Calculated properties

BaHI2 (C2/m) by HSE06 hybrid DFT => theoretical energy gap 4.6 eV
Y2Ni3GaGe4 (P-4m2) by r2SCAN meta-GGA => theoretical energy gap 0.0 eV
monoclinic LaAc₅P₆ (lanthanum actinium phosphide) (C2/m) by HSE06 hybrid DFT => theoretical energy gap 0.5 eV
rhombohedral ordered Sr₀.₅Ca₀.₅O (R-3m) by GW (G0W0@r2SCAN) => theoretical energy gap 5.9 eV
tetragonal Li₂BaPa₂O₇ (lithium barium protactinium oxide) (I4/mmm) by HSE06 hybrid DFT => theoretical energy gap 5.0 eV
orthorhombic RbFeCr₂O₈ (rubidium iron chromium oxide) (Pnma) by HSE06 hybrid DFT => theoretical energy gap 3.3 eV
Ca(OH)Cl·4H2O (P-1) by HSE06 hybrid DFT => theoretical energy gap 6.3 eV
cubic NiPaF₆ (nickel protactinium fluoride) (Fm-3m) by HSE06 hybrid DFT => theoretical energy gap 3.3 eV
rhombohedral thallic bromide (TlBr₃) (R-3) by HSE06 hybrid DFT => theoretical energy gap 2.4 eV
monoclinic BaCoF₄ (barium cobalt fluoride) (Cc) by HSE06 hybrid DFT => theoretical energy gap 5.1 eV
monoclinic C₁₁H₁₄ClNOS (P2₁) by HSE06 hybrid DFT => theoretical energy gap 3.5 eV
triclinic NaAmP₂S₆ (P-1) by HSE06 hybrid DFT => theoretical energy gap 1.7 eV
trigonal RbVBr₃ (rubidium vanadium bromide) (P-3c1) by HSE06 hybrid DFT => theoretical energy gap 4.1 eV
triclinic Na₂Ni₂ZrS₄ (sodium nickel zirconium sulfide) (P-1) by HSE06 hybrid DFT => theoretical energy gap 0.7 eV
orthorhombic intermetallic LaMgNiIn₃ (Pmma) by r2SCAN meta-GGA => theoretical energy gap 0.0 eV
monoclinic Sc₆CO₃N₂ (C2/m) by HSE06 hybrid DFT => theoretical energy gap 0.0 eV